a-Al2O3 (7.2 OH/nm²), reaction O-H* + MoO2Cl2 → O-MoO2Cl* + HCl at a full inhibitor layer of (dimethylamino)dimethyl(octyl)silane (bound by SiMe2(nOct)(NMe2) + H* → SiC10H23* + C2H7N; 2.7 per nm²), 1.11 nm² cell by r2SCAN+rVV10 (remark: an unconfirmed saddle; one patch of a glass that a learned potential made; the slab has a lower form) => Bader atomic charge of the O atom taking part in the reaction, at the transition state -1.42 e, Bader atomic charge of the H atom taking part in the reaction, at the transition state 0.47 e, Bader atomic charge of the Mo atom taking part in the reaction, at the transition state 2.59 e, Bader atomic charge of the Cl atom taking part in the reaction, at the transition state -0.57 e
bare Rh(111) slab, reaction Ru(EtCp)2 → C14H17Ru* + H* (by C-H scission; Ru(EtCp)2 = bis(ethylcyclopentadienyl)ruthenium) at a full inhibitor layer of aniline (bound by aniline → C6H6N* + ½ H2; 3.0 per nm²), less one molecule per cell,, 0.99 nm² cell by optB88-vdW//r2SCAN+rVV10 (remark: not checked against measurements; its electronic state is in doubt; r2SCAN+rVV10's magnetism here may be an artefact) => ETS relative to the separated reactants -0.64 eV, surface reaction barrier starting from the adsorbed state 0.59 eV, ΔE‡ shift of the TS level by the inhibitor (inhibited − uninhibited, best site on each) 0.73 eV, adsorbed-product state energy with respect to the isolated reactants -1.13 eV
bare Cu(111) slab, dicarbonyl(cyclopentadienyl)cobalt adsorbed on a full inhibitor layer of butanethiol (bound by BuSH → C4H9S* + ½ H2; 6.1 per nm²), 1.48 nm² cell, gas at 10 Pa by transition-state theory on rev-vdW-DF2//r2SCAN+rVV10 (remark: not checked against measurements; with estimated vibrations) => log10(θ) at adsorption-desorption equilibrium for the intact molecule, 250 °C, reactions ignored -10.7
a-InGaZnO4 (6.9 OH/nm²), reaction O-H* + Hf(OtBu)4 → O-Hf(OtBu)3* + tBuOH (Hf(OtBu)4 = tetrakis(tert-butoxo)hafnium), 2.33 nm² cell by r2SCAN+rVV10 (remark: one patch of a glass that a learned potential made; the slab has a lower form) => dTS(H–O) of the bond formed in the reaction 1.15 angstrom, dTS(Hf–O) of the bond formed in the reaction 2.05 angstrom, O–H separation at the saddle point for the bond that breaks 1.28 angstrom, Hf–O separation at the saddle point for the bond that breaks 2.16 angstrom, lower bound on the imaginary frequency along the reaction coordinate at the transition state 449 cm⁻¹, ZPE correction to the transition-state energy, relative to the separated reactants 0.03 eV
a-HfO2 (6.7 OH/nm²), reaction [C8H17S]* + HfCp(NMe2)3 → NMe2* + [C8H17S]Hf(C5H5)(NMe2)2 (HfCp(NMe2)3 = (cyclopentadienyl)tris(dimethylamido)hafnium) at a full inhibitor layer of 1-octanethiol (bound by OctSH + OH* → C8H17S* + H2O; 4.2 per nm²), 1.19 nm² cell, gas at 10 Pa by transition-state theory on optB88-vdW//r2SCAN+rVV10 (remark: not checked against measurements; from a constrained structure, not a true saddle; one patch of a glass that a learned potential made; the final products' energy is unknown; with estimated vibrations) => common logarithm of the net per-site reaction rate in s⁻¹ at 150 °C, competition from other reactions ignored -49.7, common logarithm of the net per-site reaction rate in s⁻¹ at 250 °C, competition from other reactions ignored -41.6, common logarithm of the net per-site reaction rate in s⁻¹ at 350 °C, competition from other reactions ignored -36.1
amorphous Si2N2O with 1.7 NH2, 3.4 OH and 3.4 NH per nm², reaction N-H* + Hf(NMe2)4 → N-Hf(NMe2)3* + HNMe2 (Hf(NMe2)4 = tetrakis(dimethylamido)hafnium) at a full inhibitor layer of (dimethylamino)trimethylsilane (bound by SiMe3(NMe2) + H* → SiC3H9* + C2H7N; 2.5 per nm²), 1.18 nm² cell, gas at 10 Pa by transition-state theory on optB88-vdW//r2SCAN+rVV10 (remark: not checked against measurements; its edge-sharing tetrahedra may be unusually reactive; one patch of a glass that a learned potential made; the slab has a lower form; with estimated vibrations) => Arrhenius activation energy referenced to the adsorbed state at 250 °C 2.16 eV, log10 of the rate constant from the adsorbed state in s⁻¹ at 250 °C -14.8, log10(k_rev/s⁻¹) at 250 °C 9.4, log10 of the reaction probability at 250 °C -25.9
bare Ru(0001) slab, reaction Ru(acac)2(CO)2 → Ru(acac)2(CO)* + CO* (Ru(acac)2(CO)2 = bis(acetylacetonato)dicarbonylruthenium) at a full inhibitor layer of acetylacetone (enol) (bound by Hacac → C5H7O2* + ½ H2; 2.5 per nm²), less one molecule per cell,, 1.57 nm² cell by r2SCAN+rVV10 => Bader atomic charge of the C atom taking part in the reaction, at the transition state 0.45 e
OH/H-terminated Si(100)-(2×1) (one of each per dimer, all OH on the same side of the dimer row), reaction O-H* + MoCl5 → O-MoCl4* + HCl, 1.18 nm² cell, gas at 10 Pa by transition-state theory on r2SCAN+rVV10 (remark: not checked against measurements; a lower, reacted state exists; other bonds change too) => Arrhenius desorption energy E_des of the gaseous product, T = 250 °C 0.24 eV, log10 of the pre-exponential factor for product desorption in s⁻¹ at 250 °C 14.6, log10 of the rate coefficient for desorption of the gaseous product in s⁻¹ at 250 °C 12.3
Ge(100)-(2×1), with one H on each dimer atom versus amorphous Si3N4 with 4.3 NH2 and 4.3 NH per nm², initial uptake of MoF6 with no inhibitor, precursor at 10 Pa by transition-state theory on optB88-vdW//r2SCAN+rVV10 (no better than guessing on published processes) (remark: r2SCAN+rVV10 missed its lab check on sticking probabilities; first steps on ideal surfaces, not a film's selectivity; one patch of a glass that a learned potential made; the limits are for a further step that takes 1 s or no time; the slab has a lower form; this approach missed its lab check on selectivity; uptake on H-terminated Ge may be too low) => lower bound on log10 of the ratio of the uptake rate on H-terminated Ge to that on Si3N4 at 250 °C -11.0, lower bound on log10 of the ratio of the uptake rate on H-terminated Ge to that on Si3N4 at 400 °C -7.9, lower bound on log10 of the ratio of the uptake rate on H-terminated Ge to that on Si3N4 at 550 °C -7.1, upper limit of the log10 uptake rate ratio, H-terminated Ge vs. Si3N4, at 250 °C -6.3, upper limit of the log10 uptake rate ratio, H-terminated Ge vs. Si3N4, at 400 °C -4.3, upper limit of the log10 uptake rate ratio, H-terminated Ge vs. Si3N4, at 550 °C -3.1
4H-SiC(0001), with one OH on each top Si atom, reaction O-H* + Hf(NEtMe)4 → O-Hf(NEtMe)3* + HNEtMe (Hf(NEtMe)4 = tetrakis(ethylmethylamido)hafnium), 1.80 nm² cell by optB88-vdW//r2SCAN+rVV10 (remark: r2SCAN+rVV10 missed its lab check on barriers; on the hexagonally stacked one of this polytype's two terraces) => surface reaction barrier starting from the adsorbed state 0.13 eV, ETS relative to the separated reactants -0.92 eV
AlN(0001), with NH2 on three in four of the top Al atoms and NH3 on the rest, carrying the product of N-H* + Ru(cymene)(chd) → N-Ru(cymene)(chd·H)*, reaction Ru(cymene)(chd·H)* + H2 → Ru(chd·H)(H2)* + cymene (with the co-reactant's H-H bond parted), 1.00 nm² cell by r2SCAN+rVV10 (remark: the polar slab has an unscreened field; the precursor's own reaction is doubtful; the reference surface relaxed to a lower form) => length of the Ru-H bond created by the reaction, measured in the product 1.58 angstrom
TiN (100), bare, reaction C3H7O* + H2 → iPrOH + H* at a full inhibitor layer of isopropanol (bound by iPrOH → C3H7O* + ½ H2; 5.0 per nm²), 1.78 nm² cell, gas at 10 Pa by transition-state theory on r2SCAN+rVV10 (remark: this method missed its lab check on layers' densities and losses; the reference surface relaxed to a lower form) => common logarithm of the net per-site reaction rate in s⁻¹ at 150 °C, competition from other reactions ignored -13.1, common logarithm of the net per-site reaction rate in s⁻¹ at 250 °C, competition from other reactions ignored -9.1, common logarithm of the net per-site reaction rate in s⁻¹ at 350 °C, competition from other reactions ignored -6.4, common logarithm of the net per-site reaction rate in s⁻¹ at 450 °C, competition from other reactions ignored -4.5
clean WC(0001) (W-terminated), reaction HfCp(NMe2)3 → Hf(NMe2)3* + C5H5* (HfCp(NMe2)3 = (cyclopentadienyl)tris(dimethylamido)hafnium), 0.88 nm² cell by rev-vdW-DF2//r2SCAN+rVV10 (remark: not checked against measurements) => reaction energy before product desorption, relative to the separated reactants, with the surface annealed -2.87 eV
bare Mo(110) slab, reaction C8H17S* → C8H16 + SH* at a full inhibitor layer of 1-octanethiol (bound by OctSH → C8H17S* + ½ H2; 5.9 per nm²), 1.54 nm² cell by transition-state theory on rev-vdW-DF2//r2SCAN+rVV10 (remark: r2SCAN+rVV10 missed its lab check on layers' densities and losses; a higher saddle may lie on the way; with estimated vibrations) => Arrhenius Ea of the forward reaction at 250 °C 1.84 eV, log10 of the forward rate constant in s⁻¹ at 250 °C -4.3, log10(k_rev/s⁻¹) at 250 °C 9.5
amorphous Si3N4, surface groups: 4.3 NH2/nm² + 4.3 NH/nm², reaction [C5H7O2]* + Ru(PhEt)(Et-chd) → [C5H7O2]Ru(PhEt)* + Et-chd (Ru(PhEt)(Et-chd) = (1-ethyl-1,4-cyclohexadiene)(ethylbenzene)ruthenium) at a full inhibitor layer of acetylacetone (enol) (bound by Hacac + NH2* → C5H7O2* + NH3; 3.4 per nm²), 1.16 nm² cell, gas at 10 Pa by transition-state theory on r2SCAN+rVV10 (remark: not checked against measurements; from a constrained structure, not a true saddle; its edge-sharing tetrahedra may be unusually reactive; one patch of a glass that a learned potential made; the products lie above the transition state; the slab has a lower form; with estimated vibrations) => log10 of the reaction probability at 250 °C -20.9
bare NiSi(010), in the setting Pnma, whose b is the shortest axis, reaction [C4H9S]* + Hf(NMe2)4 → NMe2* + [C4H9S]Hf(NMe2)3 (Hf(NMe2)4 = tetrakis(dimethylamido)hafnium) at a full inhibitor layer of butanethiol (bound by BuSH → C4H9S* + H*; 4.4 per nm²), less one molecule per cell,, 1.13 nm² cell, gas at 10 Pa by transition-state theory on r2SCAN+rVV10 (remark: not checked against measurements; crowded by its periodic images; from a constrained structure, not a true saddle; the reference layer relaxed to a lower form; the slab has a lower form; with estimated vibrations) => Arrhenius activation energy referenced to the adsorbed state at 250 °C 1.83 eV, log10 A (s⁻¹), reaction from the adsorbed state, 250 °C 8.2, log10 of the rate constant from the adsorbed state in s⁻¹ at 250 °C -9.4
bare W(110) slab, reaction Al(iBu)3 → Al(iBu)2* + iBu* (Al(iBu)3 = triisobutylaluminium) at a full inhibitor layer of (dimethylamino)trimethylsilane (bound by SiMe3(NMe2) → SiC5H14N* + ½ H2; 2.0 per nm²), 1.48 nm² cell, gas at 10 Pa by transition-state theory on optB88-vdW//r2SCAN+rVV10 (remark: not checked against measurements; from a constrained structure, not a true saddle; the inhibitors move aside, over an unknown barrier; the product can fall back, so it assumes a further step that takes 1 s; with estimated vibrations) => common logarithm of the net per-site reaction rate in s⁻¹ at 150 °C, competition from other reactions ignored -24.5, common logarithm of the net per-site reaction rate in s⁻¹ at 250 °C, competition from other reactions ignored -22.9, common logarithm of the net per-site reaction rate in s⁻¹ at 350 °C, competition from other reactions ignored -21.9
bare Pt(111), MoO2Cl2 adsorbed on a full inhibitor layer of butylphosphonic acid (bound by BuPO3H2 → PC4H10O3* + ½ H2; 4.8 per nm²), 1.67 nm² cell by rev-vdW-DF2//r2SCAN+rVV10 (remark: not checked against measurements) => molecular ΔE_ads (negative for binding) -0.56 eV
wz-CoO(0001) with 5.7 bridging OH nm⁻², as a model of the native oxide on cobalt, reaction C4H12NOSi* + H* → C4H13NOSi at a full inhibitor layer of bis(dimethylamino)dimethylsilane (bound by SiMe2(NMe2)2 + H* → SiC4H12N* + C2H7N; 2.8 per nm²), 1.40 nm² cell by transition-state theory on rev-vdW-DF2//r2SCAN+rVV10 (remark: r2SCAN+rVV10 missed its lab check on layers' densities and losses; the saddle may be that of another motion; this method nearly closes the oxide's gap) => common logarithm of the net per-site reaction rate in s⁻¹ at 150 °C, competition from other reactions ignored -1.2, common logarithm of the net per-site reaction rate in s⁻¹ at 250 °C, competition from other reactions ignored 1.7, common logarithm of the net per-site reaction rate in s⁻¹ at 350 °C, competition from other reactions ignored 3.7, common logarithm of the net per-site reaction rate in s⁻¹ at 450 °C, competition from other reactions ignored 5.1
a-SiO2 (4.1 OH/nm²), reaction [C6H5O]* + HfCl4 → Cl* + [C6H5O]HfCl3 at a full inhibitor layer of phenol (bound by phenol + OH* → C6H5O* + H2O; 4.1 per nm²), less one molecule per cell,, 1.45 nm² cell, gas at 10 Pa by transition-state theory on rev-vdW-DF2//r2SCAN+rVV10 (remark: not checked against measurements; an unconfirmed saddle; one patch of a glass that a learned potential made; the slab has a lower form; with estimated vibrations) => log10 of the rate constant from the adsorbed state in s⁻¹ at 250 °C -1.1
bare NiAl(110), reaction [C4H9S]* + Hf(NMe2)4 → NMe2* + [C4H9S]Hf(NMe2)3 (Hf(NMe2)4 = tetrakis(dimethylamido)hafnium) at a full inhibitor layer of butanethiol (bound by BuSH → C4H9S* + ½ H2; 6.5 per nm²), less one molecule per cell,, 0.92 nm² cell by rev-vdW-DF2//r2SCAN+rVV10 (remark: not checked against measurements; a lower path may exist; a surface atom is drawn up, over an unknown barrier; an inhibitor lifts off the surface, over an unknown barrier; from a constrained structure, not a true saddle; the reference layer relaxed to a lower form) => ETS relative to the separated reactants 2.23 eV, surface reaction barrier starting from the adsorbed state 2.97 eV
Mo native oxide, modeled as a-MoO3 with 4.1 OH/nm², reaction [C5H5N]* + Ru(tmm)(CO)3 → [C5H5N]Ru(tmm)(CO)2* + CO (Ru(tmm)(CO)3 = tricarbonyl(trimethylenemethane)ruthenium) at a full inhibitor layer of pyridine (bound by pyridine → C5H4N* + H*; 2.0 per nm²), 1.46 nm² cell, gas at 10 Pa by transition-state theory on r2SCAN+rVV10 (remark: not checked against measurements; a structure isn't fully relaxed; from a constrained structure, not a true saddle; one patch of a glass that a learned potential made; with estimated vibrations) => log10 A (s⁻¹), reaction from the adsorbed state, 250 °C 13.2, log10 of the rate constant from the adsorbed state in s⁻¹ at 250 °C -9.5